amorphous indium gallium zinc oxide with an atomic ratio of In:Ga:Zn = 10:1:1, In atom (bonded to 6 O at 2.08 to 2.37 Å), pristine structure from quench run 1 by r2SCAN (remark: such values missed their lab check, which had only other elements; a learned potential made the glass) → ¹¹⁵In C_Q -194 MHz, electric field gradient asymmetry parameter 0.69
non-crystalline SiO2 with 4.1 surface OH groups per square nanometer, reaction Ru(C6H6)(chd) → Ru(C6H6)* + chd (Ru(C6H6)(chd) = (benzene)(1,3-cyclohexadiene)ruthenium) at a full inhibitor layer of (dimethylamino)trimethylsilane (bound by SiMe3(NMe2) + H* → SiC3H9* + C2H7N; 2.8 per nm²), 1.45 nm² of surface per supercell by optB88-vdW//r2SCAN+rVV10 (remark: not checked against measurements; a spectator ligand has slipped on or left its metal; one patch of a glass that a learned potential made; the slab has a lower form) → ΔE_rxn (separated reactants → separated products) 3.11 eV
amorphous indium gallium zinc oxide with an atomic ratio of In:Ga:Zn = 1:3:2, O atom (bonded to 1 In and 2 Ga; 3.94 Å from the defect) at an O vacancy (charge 0; the missing O was bonded to 2 In, 1 Ga and 1 Zn; nearest metals In at 1.8 Å, In at 1.9 Å, Ga at 2.2 Å, Zn at 2.5 Å and Ga at 3.6 Å) by LAK on r2SCAN geometries (remark: such values missed their lab check; a learned potential made the glass) → ¹⁷O quadrupole coupling C_Q (eQV_zz/h) 5.09 MHz
bare Cu(100) versus amorphous SiO2 with 4.1 OH per nm², initial uptake of HfCl4 after the inhibitor (dimethylamino)trimethylsilane (100 Pa; a full layer wherever it stays), precursor at 10 Pa by transition-state theory on r2SCAN+rVV10 (no better than guessing on published processes) (remark: this method missed its lab check on sticking probabilities; first steps on ideal surfaces, not a film's selectivity; one patch of a glass that a learned potential made; the limits are for a further step that takes 1 s or no time; the slab has a lower form; this approach missed its lab check on selectivity; uptake on Cu(100) is rough; uptake on SiO2 may be too high) → lower bound on the uptake rate on Cu(100) relative to that on SiO2 at 150 °C, as log10 9.3, lower bound on the uptake rate on Cu(100) relative to that on SiO2 at 250 °C, as log10 5.4, upper bound of log_10(r_Cu(100)/r_SiO2), r = uptake rate, at 150 °C 10.7, upper bound of log_10(r_Cu(100)/r_SiO2), r = uptake rate, at 250 °C 9.1
orthorhombic disilicon dinitride oxide (Si2N2O) (space group Cmc21), (C_N + V_N) complex, charge -1, spin 1/2, about C1 symmetry, nucleus: Si with 1 O at 1.64 Å and 2 N at 1.72 to 1.75 Å, with the most spin by PBEsol on HSE06 geometries → net unpaired spin inside the atomic Voronoi polyhedron 0.383 electrons
Cl interstitial in an amorphous Ga-Zn mixed oxide (Ga:Zn = 5:1 by moles of metal), site with chloride when q = -1, Cl–Ga bond lengths 2.34 and 2.42 Å, n-type limit with E_F at the CBM, vs. 1/2 Cl2 by HISS (remark: a learned potential made the glass; not checked against measurements; one site in one model) → charged-state formation energy (q = -1) -1.56 eV
dissociation of adsorbed CH3CH into adsorbed CH3C and an adsorbed H atom on Al-terminated γ-TiAl(110) by r2SCAN+rVV10//rev-vdW-DF2 (remark: not checked against measurements; the slab's lower magnetic state isn't used) → energy change of the surface reaction, each species adsorbed on its own -0.43 eV
Si–O bond breaking mediated by two HF in the SiO2 model compound Si(OSiH3)2F-OSiH3 in water, associative mechanism, 3 additional explicit waters, preformed etchant complex at 1 mol/L by ωB97M-V/C-PCM//B3LYP-D4 (remark: this method missed its lab check) → ΔG(separated reactants → reactant complex) at 25 °C 41.0 kJ/mol, Gibbs free energy of the first transition state (Si-F bond formation and H transfer) relative to the separated reactants at 25 °C 75.1 kJ/mol, G_rel of the 1st intermediate (adduct, T = 25 °C, referenced to separated reactants) 51.1 kJ/mol, G(TS2, 2 H transfers) − G(separated reactants) at 25 °C 60.4 kJ/mol, G(INT2, adduct) − G(separated reactants) at 25 °C 53.5 kJ/mol, free energy of the third transition state (Si-O bond breaking) with respect to the isolated reactants at 25 °C 63.1 kJ/mol
clean a-InGaZnO4 slab, N atom (bonded to H and 2 C, and to Zn of the surface; donating an H bond to O) of intact adsorbed HNMe2, areal coverage of 0.86 per square nanometer by PBEsol ΔSCF on r2SCAN+rVV10 geometries (remark: not checked against measurements; one small patch, and a learned potential made the glass) → core-level N 1s binding-energy shift (relative to N bonded to H and 2 C in gaseous HNMe2) 1.17 eV
B1-structure Al0.67Sc0.33N with O at an anion-site fraction of 6.25% and charge-compensating cation vacancies at a cation-site fraction of 2.08%, fully relaxed, single Al31Sc16N45O3 SQS by r2SCAN+rVV10 (remark: this method missed its lab check) → energy difference from the wurtzite phase, E − E_wurtzite 91.0 meV per formula unit
reactant complex of the gas-phase protolysis Rh(acac)(cod) + HCOOH → Rh(HCOO)(cod) + Hacac, singlet; Hacac: acetylacetone (enol), acac: acetylacetonate, cod: 1,5-cyclooctadiene by PW6B95-D3(BJ)//ωB97X-D3(BJ) (remark: not checked against measurements) → ΔH(298 K) relative to separated reactants -38.1 kJ/mol
2H-MoTe2 (space group P63/mmc) with Ta replacing 3.12% of the Mo atoms (4.1×10²⁰ cm⁻³), bulk layered host at its undoped r2SCAN+rVV10 lattice constants, regularly spaced neutral dopants, without spin-orbit effects by r2SCAN on r2SCAN+rVV10 geometries (remark: the same calculation in HSE06 missed its lab check) → rigid-band optical mass of the undoped host at the same hole density 1.33 m_0, unscreened Drude plasma frequency of the pure host with equivalent rigid-band hole doping 0.649 eV
gas-phase reaction SbCl2(NHtBu) → SbCl2 + NHtBu by ωB97M(2)//PBE0-D3(BJ) (remark: not checked against measurements) → enthalpy of bond dissociation at 298 K 273.7 kJ/mol
cubic tantalum (Ta) (space group Im-3m), step edge parallel to [1-11] between (110) terraces, unreconstructed monatomic step, vicinal (3 2 -1) surface, terrace width 6.7 Å, Ta atom with coordination number 10 (cutoff 3.41 Å) by PBEsol → outward relaxation perpendicular to the vicinal surface relative to the bulk-terminated position -0.05 Å, mean bond-length relaxation (d − d_bulk)/d_bulk -1.4 %, occupied d-band center relative to the Fermi level -1.61 eV
H-terminated Ge(100)-(2×1) (one H per dimer atom), etch step (*Ge)2(*GeH)GeH + HF(g) → (*Ge)2(*GeH)GeF + H2(g) (HF replacing H), simulation box with 1.28 nm² in-plane area by r2SCAN+rVV10 (remark: not checked against measurements) → ΔE_ads prior to reaction (< 0 when bound) -0.24 eV, ΔE (separated reactants → separated products) -0.37 eV, ΔE_rxn from isolated reactants to adsorbed products (before desorption) -0.43 eV, energy required to desorb the volatile reaction product 0.06 eV
additional Ru atom in organosilicate glass (SiCOH) containing one CH3 group for every three Si, mean of per-cell minimum-energy sites by r2SCAN+rVV10 on r2SCAN geometries (remark: not checked against measurements; the glass is a bond-switching model) → trap level E_t − E_v (+/2+) 1.17 eV, trap level E_t − E_v (0/+) 2.55 eV, trap level E_t − E_v (-/0) 4.93 eV
gas-phase oxidative addition CoCp(CO) + CH4 → CoH(CH3)Cp(CO) by PW6B95-D3(BJ)//ωB97X-D3(BJ) (remark: the same calculation in ωB97M-V missed its lab check on activation energies) → activation enthalpy at 298 K relative to the separated reactants on the singlet surface 96.6 kJ/mol
clean Si(001)-2x1, rebonded SB-stepped, reaction SiH2(g) → SiH2* (addition to dangling bonds; the Si atom bridges the two sites) at two neighbouring rebonded atoms at a step's foot (bare Si and bare Si), slab model with a 4.73 nm² lateral cell by r2SCAN+rVV10 (remark: this method missed its lab check on barriers; no saddle was found; the steps were kept buckled, though a level form with spins is lower in some methods) → activation energy from the start of the reaction path 0.00 eV
Langmuir–Hinshelwood step cyclo[CH(O)CH2CH2CHCHCH2CH2CH](a) + O(a) → cyclo[CCH2CH2CHCH(O)CH2CH2CH](a) + OH(a) over Ir(211) by optB88-vdW//rev-vdW-DF2 (remark: the same calculation in rev-vdW-DF2 missed its lab check; a lower path, on which other bonds change too, may exist) → activation energy relative to the separately adsorbed reactants 1.76 eV
tetragonal AsPt5Zn (space group P4/mmm), crystal structure from r2SCAN by HSE06 + Boltzmann transport with a constant mean free path (remark: the same calculation in r2SCAN missed its lab check) → ordinary Hall coefficient R_0 at 295 K in a weak field parallel to a (negative for electron-like carriers) 5.80 ×10⁻¹⁰ m³/C, ordinary weak-field Hall coefficient at 295 K with the field along the c axis (negative for electron-like carriers) 2.53 ×10⁻¹⁰ m³/C, low-field ordinary Hall constant at 295 K, averaged over field directions (positive if hole-like) 4.71 ×10⁻¹⁰ m³/C
homogeneous gas reaction MoO2F2 + H2 → MoH(O)(OH)F2 (addition route) by ωB97X-D3(BJ) → Mo Hirshfeld charge (product) 0.98 e
NbF5 + SiCl3 → NbF4 + SiCl3F reaction with all species adsorbed on Si-terminated NbSi2(10-12) by harmonic transition-state theory on r2SCAN+rVV10//rev-vdW-DF2 (remark: the same calculation in rev-vdW-DF2 missed its lab check on barriers; further bonds break past the saddle) → log10(k_f/s⁻¹) at 200 °C, per site at unit coverages 6.5, log10(k_f/s⁻¹) at 300 °C, per site at unit coverages 7.7, log10(k_f/s⁻¹) at 400 °C, per site at unit coverages 8.5, log10 of the reverse rate constant in s⁻¹ at 300 °C, per site at unit coverages 4.8
N-decorated O vacancy near the interface of amorphous Al2O3 on amorphous InGaZnO4, at a depth of 2.0 Å in amorphous Al2O3 from interface 1 by HSE06 (remark: one site in one model; this method missed its lab check) → isotropic N-14 hyperfine coupling constant of the atom with the largest spin density, charge state 0 22.4 MHz
amorphous indium zinc oxide with an atomic In:Zn ratio of 1:3, O atom (neighbours Zn at 1.88 Å (which has 4 O), Zn at 2.02 Å (5 O), Zn at 2.06 Å (4 O), In at 2.32 Å (4 O); 3.4 Å from the defect) at an O vacancy (charge 0; the missing O was bonded to 1 In and 3 Zn; nearest metals Zn at 1.7 Å, In at 1.9 Å, Zn at 1.9 Å, Zn at 2.2 Å and Zn at 3.0 Å) by r2SCAN (remark: such values missed their lab check; a learned potential made the glass; it may ionize in a larger cell) → ¹⁷O quadrupole coupling C_Q (eQV_zz/h) -2.83 MHz, electric field gradient asymmetry parameter 0.54